Calculations on a C atom (bonded to 3 H and C; 2.6 Å above the adsorbate-free surface's top heavy atom; one of 2 alike) of intact adsorbed AlEt3 on β-Si3N4(0001) with 6.0 F and 6.0 NH per nm² (coverage 0.67 per nm²) with r2SCAN on r2SCAN+rVV10 geometries (remark: at best metastable, as a reacted form is lower) yield a Bader atomic charge q(C) in the electronic ground state of 0.04 e, a final-state Bader charge of C, including the core-hole charge of -1.06 e and a Bader electron gain ΔN of the adsorbate in response to core ionization (overestimates the transferred charge) of 0.05.